Formula, Space group, Theory, Computed band gap [eV]
Ti₈C₃As₂N₃, "P3̄m1, trigonal", r2SCAN, 0.00